DFT results

r2SCAN predicts that triclinic LiZnBO3 [P-1] has a crystal density of 3.676 g/cc, a mean nearest-neighbour distance of 1.548 Å, a lattice constant a of 5.013 Å, a lattice parameter b of 5.056 Å, a unit-cell parameter c of 6.062 Å and a ⟨dNN⟩ (Zn site, 5-fold coordination) of 2.136 Å.
PBEsol gives tetragonal InAlP2 [P-4m2] (+3% equibiaxial strain in (100)) a ΔE vs. the undeformed cell of 18.60 meV per atom and an average in-plane normal stress (+ tensile, − compressive) of 4.257 GPa.
PBEsol predicts that orthorhombic Na3Li3TePo2 [Imm2] (uniaxial strain ε = +0.75% along [001]) has a wavenumber of the lowest-lying optical phonon at the Brillouin zone centre (negative if imaginary) of 41.02 cm-1, a mean electronic dielectric constant ε∞ of 5.220 and a long-wavelength index of refraction (isotropic average) of 2.285.
PBEsol predicts that defect stannite zinc gallium selenide [I-42m] has a cell volume per atom of 23.4 A^3/atom.
r2SCANh predicts that tetragonal BaBe2As2 [I4/mmm] has a cell volume per atom of 19.7 A^3/atom.
vdW-DF-C09 predicts that tetragonal VPd2Zn [P4/mmm] has an E_f of -0.38 eV atom⁻¹.
MACE-MPA-0 (machine-learned potential) predicts that orthorhombic HfTi2O [Cmmm] has an E_f of -1.50 eV atom⁻¹.
PBEsol gives rhombohedral Ba2AuCu2 [R-3m] (fixed Ba2RhCu2 cell) a density of states N(E) averaged over approximately EF ± 0.2 eV of 0.750 states/eV per atom, a Drude plasma energy ħω_p averaged over directions of 3.017 eV, an in-plane Drude plasma frequency of 3.369 eV, a ħω_p,c of 2.144 eV, a (ρλ)_avg over directions of 23.29 10⁻¹⁶ Ω m² and a resistivity–mean free path product in the basal plane of 20.18 10⁻¹⁶ Ω m².
r2SCAN predicts that MnPtBr6 [R-3] (remark: not the ground state) has a wavenumber of the lowest-lying optical phonon at the Brillouin zone centre (negative if imaginary) of 64.87 cm-1.
r2SCAN predicts that monoclinic Al3N2As [Cm] has a ⟨dNN⟩ (N site, 4-fold coordination) of 1.998 Å.
HSEsol predicts that triclinic KGaSiSeS3 [P1] has a conduction-band effective mass of 0.46 mₑ.
HSE06 gives monoclinic Cs3Rb3Au4I2 [C2/m] an average nearest-neighbor distance around Cs (CN = 6) of 3.758 Å and an average nearest-neighbor distance around Rb (CN = 6) of 3.675 Å.